Computed values

Q: What does RPBE give for PtAu in Fd$\bar{3}$m?
A: The formation energy is 0.05 eV/atom.

Q: What does GGA-PBEsol give for CdSnHg2S4 in Pmmm?
A: The formation energy is -0.29 eV/atom.

Q: What does GGA-PBE give for L12 AuCu3 in Pm-3m?
A: The formation energy is -0.05 eV/atom.
Experiment gives it a formation enthalpy of -26.8 kJ/mol (L12).

Q: What does GGA-PBEsol give for ordered AlAs$_{0.5}$Sb$_{0.5}$ in Pmm2?
A: The formation energy is -0.25 eV/atom.